Computed values

| compound | symmetry | functional | remark | energy of mixing ΔE$_{mix}$ (reference states: NbRuN and NbRuC, both in space group P4/nmm) [meV/atom] |
|---|---|---|---|---|
| Nb2Ru2CN | Imma | GAM | doubtful | 4.366 |